r2SCAN meta-GGA predicts that an In atom (bonded to 6 O; 3.75 Å from the defect) at interstitial H (charge -1; as a hydroxyl; nearest metals Ga at 2.4 Å, In at 2.7 Å, In at 2.9 Å, Zn at 2.9 Å and In at 3.1 Å) in amorphous In-Ga-Zn oxide (In:Ga:Zn = 2:1:1) (remark: not checked against measurements; a learned potential made the glass; the structure isn't a minimum in HSE06; it may ionize in a larger cell; metals trap two of the electrons, and in HSE06 such forms are almost never as stable as charge +1; includes a lasting rearrangement of the glass; without the cell's charged background, about 0.2 eV higher per unit of positive charge; with the core hole its sign may differ) has an In 1s binding energy shift in the initial-state approximation, relative to the In mean in the pristine film of -0.34 eV and an initial-state In 1s core-level binding energy shift relative to the same atom in the defect-free structure of -0.39 eV.
r²SCAN on HSE06 geometries predicts that the complex formed by substitutional Sn on the Zn site and a Zn vacancy in zincite (ZnO) (charge +2, spin 1, about Cs symmetry, nucleus: Zn with 4 O at 1.97 to 1.98 Å, 3.55 Å from the atom with the most spin, mean of 2 alike) (remark: the isotropic part lacks core polarization) has an isotropic hyperfine coupling constant of ⁶⁷Zn of -2.34 MHz and a Zn-67 anisotropic HFCC A_dip (A∥ = A_iso + 2A_dip) of 0.19 MHz.